Computed values

| formula | symmetry | functional | bulk elastic modulus [GPa] |
|---|---|---|---|
| MgCdSn₂O₆ | Pm | MACE-MPA-0 (machine-learned potential) | 100 |